According to GGA-PBEsol, Sc2Fe17C3 (space group R-3m) has a cell length a of 8.293 Å, a lattice parameter c of 12.28 Å, a mass density of 7.324 g cm⁻³, an average nearest-neighbor distance ⟨dNN⟩ of 2.015 Å, a shortest Fe–neighbor distance in the first coordination shell of 1.818 Å and a d_max from Fe to its first coordination shell of 2.960 Å.
According to GGA-PBEsol, cubic PbTiO3 (space group Pm-3m) has a harmonic average of the effective mass of holes over crystal directions of 0.428 m_e.
At the r²SCAN level, PtPd3CuAl3 (space group P4mm) (-3.6% biaxial strain parallel to (100)) shows a computed VBM–CBM gap of 0.00 eV.
At the GGA-PBE level, Fe5Ge2Si (space group Pbam) shows a volume of 11.6 Å^3/atom.